tetragonal Rb2Li2TiTe4 in P42/mcm, tetragonal, gap: HSE06, wavelength: 589, thickness: 500
functional: r2SCAN+rVV10 with independent particles and HSE06's gap
high-frequency dielectric constant ε_∞ in the independent-particle approximation: 5.38

orthorhombic KCuTiS3 in Pnma, orthorhombic
functional: an independent-particle absorption spectrum (r2SCAN, shifted to HSE06's gap)
high-frequency dielectric constant ε_∞ in the independent-particle approximation: 7.99
zero-frequency birefringence at the independent-particle level: 0.652
static refractive index in the independent-particle approximation: 2.83
difference in optical absorption threshold between polarizations: 0.85 eV
calculated energy of the absorption threshold above the fundamental gap: 0.16 eV

NaCuS in P63/mmc
functional: r2SCAN+rVV10 with independent particles and HSE06's gap
high-frequency dielectric constant ε_∞ in the independent-particle approximation: 5.73
difference in optical absorption threshold between polarizations: 2.61 eV
maximum theoretical power conversion efficiency (PCE) of a solar absorber layer 500 nm thick: 29.8 %
absorption coefficient at 589 nm: 4.99 per μm

tetragonal MgMoO4 in P-421m, tetragonal, gap: HSE06, wavelength: 589, thickness: 500
functional: r2SCAN with independent particles and HSE06's gap
high-frequency dielectric constant ε_∞ in the independent-particle approximation: 5.31

hexagonal Na4ZnPCl3 in P63/mmc, hexagonal
functional: r2SCAN+rVV10 with independent particles and HSE06's gap
high-frequency dielectric constant ε_∞ in the independent-particle approximation: 3.93
difference in optical absorption threshold between polarizations: 2.55 eV
maximum theoretical power conversion efficiency (PCE) of a solar absorber layer 500 nm thick: 11.5 %
absorption coefficient at 589 nm: 0.00 per μm

monoclinic CaC4O4 in C2/m, monoclinic, gap: HSE06, wavelength: 589, thickness: 500
functional: r2SCAN with independent particles and HSE06's gap
high-frequency dielectric constant ε_∞ in the independent-particle approximation: 3.27

Ba(SCN)2 in C2/c, gap: HSE06, wavelength: 589, thickness: 500
functional: r2SCAN with independent particles and HSE06's gap
high-frequency dielectric constant ε_∞ in the independent-particle approximation: 3.58

orthorhombic LaSi2P6 in Cmc21, orthorhombic
functional: r2SCAN+rVV10 with independent particles and HSE06's gap
high-frequency dielectric constant ε_∞ in the independent-particle approximation: 10.90
difference in optical absorption threshold between polarizations: 0.45 eV
maximum theoretical power conversion efficiency (PCE) of a solar absorber layer 500 nm thick: 27.0 %
absorption coefficient at 589 nm: 4.05 per μm

thiogallate-type CdAl2Se4
functional: r2SCAN with independent particles and rev-vdW-DF2's gap
high-frequency dielectric constant ε_∞ in the independent-particle approximation: 6.71
difference in optical absorption threshold between polarizations: 0.11 eV

rhombohedral SrCd2O3 in R3m, rhombohedral
functional: r2SCAN with independent particles and r2SCAN's gap
high-frequency dielectric constant ε_∞ in the independent-particle approximation: 5.00
difference in optical absorption threshold between polarizations: 0.23 eV

tetragonal CsBrF in I4/mmm, tetragonal
functional: r2SCAN+rVV10 with independent particles and HSE06's gap
high-frequency dielectric constant ε_∞ in the independent-particle approximation: 3.13
difference in optical absorption threshold between polarizations: 1.06 eV
maximum theoretical power conversion efficiency (PCE) of a solar absorber layer 500 nm thick: 0.0 %

rhombohedral perovskite HgTiO3 in R3c, rhombohedral
functional: r2SCAN with independent particles and HSE06's gap
high-frequency dielectric constant ε_∞ in the independent-particle approximation: 6.24
Abbe no.: 14.0
difference in optical absorption threshold between polarizations: 0.08 eV
maximum theoretical power conversion efficiency (PCE) of a solar absorber layer 500 nm thick: 2.1 %
absorption coefficient at 589 nm: 0.00 per μm